DFT results

hexagonal Gd2O3(0001) (P-3m1, trigonal) (17.9-Å-thick slab) was studied in DFT-PBE, where its electron affinity (EA) equals 2.91 eV. Measurements on Gd2O3 (Ia-3) find an electron affinity of 2.5 eV.

A sheet of HfPtS4 (P2/m) (2 layers) was studied in r2SCAN+rVV10 (remark: doubtful: the cells may differ in a second way, such as a distortion that only some of them made, so their differences needn't come from the stated change), where its electron affinity (EA) equals 5.26 eV.

Within DFT (LDA), a (001)-cut slab of intermetallic Mg2Zn (~10 Å slab cut parallel to {0001} of the hexagonal parent structure, with Ag occupying the outermost Mg sites) is found to have an E_vac − EF of 4.68 eV.

Re_{Nb} (site 2 of 2) in monoclinic LaYNb2O8 (lanthanum yttrium niobium oxide) (C2, monoclinic) (1 of 4 replaced) was studied in MACE-MPA-0 (machine-learned potential), where its substitution energy E_sub equals 4.82 eV.